Q: What does LAK on r2SCAN geometries give for a Zn atom (bonded to 3 O; 3.79 Å from the defect) at interstitial H (charge -1; as H on metal; nearest metals Ga at 1.6 Å, Zn at 1.7 Å, Ga at 3.1 Å, Ga at 3.1 Å and Ga at 3.1 Å) in low-density amorphous InGaZnO₄ (5.53 g/cm³) (remark: such values missed their lab check; a learned potential made the glass; usually not the lowest form at this charge)?
A: The ⁶⁷Zn C_Q is 51.0 MHz.